Calculated properties

Within r2SCAN+rVV10, N$_2$H$_4$ on the (101) surface of α-cristobalite SiO$_2$ carrying 4.9 Si–CH$_3$ groups per nm² (adsorbed as the whole molecule, 0.61 per square nanometre) is found to have a surface preparation energy (distortion to the adsorption geometry) of 0.04 eV, an E$_{def}$(adsorbate) of 0.03 eV, an adsorbate-slab interaction energy, excluding deformation energies of -0.48 eV, a nonlocal vdW term of the adsorption energy of -0.19 eV, a ΔZPE_ads of 0.05 eV and a highest normal-mode wavenumber of the adsorbate in the harmonic approximation of 3532 cm^-1.